Simulation summary

| Formula | Space group | System | Method | Remark | Result |
|---|---|---|---|---|---|
| Cl1 Sb1 Sr2 | P3m1, trigonal | neutral Sr vacancy (6-fold site), 36-atom cell | PBEsol | - | mean outward NN displacement Δr around the defect 0.421 Å; maximum host-atom displacement 0.873 Å |
| In₃AlGa₂N₆ (indium aluminum gallium nitride) | P31m, trigonal | - | GW (G0W0 from PBE) | - | calculated Eg 1.11 eV |
| FeB-type titanium monosilicide | - | vanadium at the Ti position, 12.5% V | WC | - | mean density of states in a window of roughly ±0.4 eV centred on EF 0.467 states/eV per atom |
| Cl1 P1 Zr1 | P3m1, trigonal | nanosheet, 2 layers | PBE+D3(BJ) | doubtful | electron affinity 3.75 eV |
| S1 Se1 Sn1 | P3m1, trigonal | nanosheet, 3 layers | LDA | - | calculated smallest direct gap 0.953 eV |
| monoclinic hafnium oxide | - | H at the O position (3-fold site), 1 in 16 | SevenNet-l3i5 (machine-learned potential) | - | substitution energy 5.47 eV |
| Bi4 Se1 Te5 | Pm, monoclinic | nanosheet, 1 layer | PBE+D3(BJ) | doubtful | E_vac − E_VBM 5.56 eV |
| trigonal selenium | - | As substitutional, 1 in 27 | LDA | doubtful: it relaxed to a cell whose proportions differ from the given one's by over 8% | substitution energy 0.14 eV |